DFT results

compound & symmetry & theory & result \\
\hline
BaCrSi$_4$O$_{10}$ & P4/ncc, no. 130 & r2SCAN+U & mean Bader charge on barium atoms 1.69 e; mean Bader charge on chromium atoms 1.47 e; mean Bader charge on silicon atoms 3.35 e; mean Bader charge on oxygen atoms -1.66 e \\
Ni$_2$PdGe$_2$ & Immm, no. 71 & DFT (r2SCAN) & unscreened intraband plasma energy 5.47 eV; minimum unscreened ħω_p over polarizations 4.43 eV; first (lowest) plasmon energy 18.38 eV; LSPR quality factor −ε′/ε″ (λ = 633 nm) 0.15; solar energy absorption of an opaque layer 42 %; fraction of daylight transmitted by a 10-nm-thick film 30 % \\
RhTe$_6$I$_3$ & R-3c, no. 167 & r2SCAN+rVV10 & main component V$_{zz}$ of the EFG tensor at Rh -0.12 ×10²¹ V/m²; EFG asymmetry (Rh) 0.00; main component V$_{zz}$ of the EFG tensor at Te 50.3 ×10²¹ V/m²; EFG asymmetry (Te) 0.61; main component V$_{zz}$ of the EFG tensor at I -36.7 ×10²¹ V/m²; EFG asymmetry (I) 0.23 \\
La$_6$Ag$_5$In & Cmmm, no. 65 & DFT (r2SCAN) & worst-axis ρ$_{0λ}$ 20.4 ×10⁻¹⁶ Ω m² \\
cubic CsK$_2$Sb & - & r2SCAN+rVV10 & n(Cs 5p) per atom summed over filled states 6.0; occupied Cs 5p band centre relative to the VBM -10.06 eV; n(K 3p) per atom summed over filled states 6.0; occupied K 3p band centre relative to the VBM -14.86 eV; n(Sb 5s) per atom summed over filled states 1.8; occupied Sb 5s band centre relative to the VBM -7.23 eV \\
RbBiH$_2$F$_8$ & P-1, no. 2 & r2SCAN+rVV10 & conduction-band effective mass at 2° from [110] 1.3 m_0; conduction-band effective mass at 3° from [1−10] 1.6 m_0; effective electron mass at 4° to the ab-plane normal 3.5 m_0 \\
Ti$_9$InGa$_2$ & P4/mmm, no. 123 & DFT (r2SCAN) & main component V$_{zz}$ of the EFG tensor at In -0.24 ×10²¹ V/m²; EFG asymmetry (In) 0.00; size of the In NMR quadrupolar coupling C$_Q$ 4.56 MHz; In NQR frequency ν$_{NQR}$ (highest line) 0.760 MHz; main component V$_{zz}$ of the EFG tensor at Ga -0.79 ×10²¹ V/m²; EFG asymmetry (Ga) 0.00 \\
CeCuIn & P-62m, no. 189 & DFT (r2SCAN) & main component V$_{zz}$ of the EFG tensor at In 6.84 ×10²¹ V/m²; EFG asymmetry (In) 0.17; size of the In NMR quadrupolar coupling C$_Q$ 128 MHz; In NQR frequency ν$_{NQR}$ (highest line) 21.2 MHz \\